Calculated properties

- LiBiO2 (P63/mmc): HSE06 calculated band-gap energy 1.44 eV